Calculations on Na3Sc(BO3)2 in P-1 with DFT (r2SCAN) (remark: without LO-TO splitting) yield a highest Γ-point phonon frequency of 1247 cm^-1.

Calculations on CuRhRuZr in F4̄3m, No. 216 (wavelength: 633, thickness: 10) with r²SCAN, for the best-conducting or the mean polarisation yield an energy ħω_pl of the lowest plasma resonance (highest-conductivity or mean polarisation) of 13.63 eV.